Calculated properties

According to r²SCAN, TiFeZn (space group I4mm) has a plasma energy ħω_p of 3.86 eV, a root-mean-square Fermi velocity of 3.45 ×10⁵ m/s, a figure of merit ρ$_{0λ}$ of 12.9 ×10⁻¹⁶ Ω m², a minimum plasma frequency of 2.22 eV, a maximum plasma energy ħω_p of 4.46 eV and a resistivity–mean free path product along the best axis of 9.67 ×10⁻¹⁶ Ω m².